Calculated properties

Formula & Case & Method & Remark & Energetically favoured charge state with EF at the top of the InP valence band [e] & Stable charge state at the CBM of InP [e] \\
\hline
In_P near the Al2O3/In-terminated InP(001) interface & 4.7 Å into the InP from interface 2, the lower cation-terminated (001) face of InP against Al2O3, at a site bonded to 4 In & r²SCAN & one site in one model; shallow levels aren't counted; includes a wider rearrangement of the stack & 4 & -1 \\